DFT results

Formula, System, Theory, Remark, Barrier to hop into a neighbouring Mo vacancy [eV]
Sb_Mo in a-MoN, "mean across local environments, one per site", PBEsol on r2SCAN geometries, not checked against measurements; a learned potential made the glass; other atoms move most in some hops; some hops don't start from their lowest state; sites were chosen for an easy hop of the host's atom, 0.62
Zr_Mo in a-MoN, "mean across local environments, one per site", PBEsol on r2SCAN geometries, not checked against measurements; a learned potential made the glass; the glass settled further at some sites; sites were chosen for an easy hop of the host's atom, 0.75